Calculated properties

Formula  Symmetry  System  Functional  Polarization-dependent absorption edge shift [eV]  Linear absorption coefficient at a wavelength of 589 nm [per μm]  Theoretical maximum solar cell efficiency for a film 500 nm thick [%]  Electronic contribution to the relative permittivity at the independent-particle level
Ag4HgGe2S7  No. 9  gap: HSE06, wavelength: 589, thickness: 500  r2SCAN with independent particles and HSE06's gap  0.10  5.24  27.3  6.58
CsTlO  No. 12  gap: HSE06, wavelength: 589, thickness: 500  r2SCAN with independent particles and HSE06's gap  0.34  0.00  8.1  4.72